Calculations on the (110) surface plane of NbRh$_2$Al$_3$ (space group P4/mmm) (slab thickness = 8.3 Å) with r²SCAN+SOC yield an electronic density of states near the Fermi level (within about 0.2 eV) of 0.610 states/eV per atom. With r2SCAN meta-GGA, we obtain for the (11-20) surface plane of Na$_3$SmBr$_6$ (space group R-3) (slab thickness = 3.7 Å) an ionisation energy of 6.92 eV. With PBEsol+DMFT, we obtain for Ru$_\text{Zn}$ in wurtzite-derived zinc silicon nitride (with 25% ruthenium) a largest persistent d-electron local moment in the paramagnet of 1.730 Bohr magnetons and a largest equal-time local magnetic moment of any d shell of 2.026 Bohr magnetons. With rev-vdW-DF2, we obtain for the (010) surface plane of Al$_2$GaP$_2$As (space group Imm2) (slab thickness = 7.8 Å) (remark: doubtful: it includes the strain energy of another functional's geometry) a surface energy γ of 0.96 J/m^2. With HSE06 hybrid DFT, we obtain for InGa4P4As (space group Cm) a lattice parameter along the a axis of 13.09 Å, a unit cell dimension b of 3.950 Å, a c-axis length of 9.700 Å, a theoretical density of 4.500 g/cm^3, a mean nearest-neighbour (NN) spacing of 2.389 Å and a conventional-cell β of 119.3 deg. Calculations on the (101) surface of BaSr2Fe2O6 (space group I4/mmm) (3.8 Å film) with DFT (PBEsol) (remark: not the ground state) yield a net magnetization of 0.91 Bohr magnetons per atom. Calculations on a sheet of TiTe2 (space group P63mc) (3 layers) with r²SCAN+D3(BJ)-ATM+SOC yield an electronic density of states near the Fermi level (within about 0.2 eV) of 0.439 states/eV per atom. Calculations on neutral Mg$_\text{Ag}$ in Ca$_3$Mg$_2$Ag (space group P4/mmm) (24 atoms per supercell, pure elements as reference) with optB88-vdW yield a defect formation energy of 0.66 eV.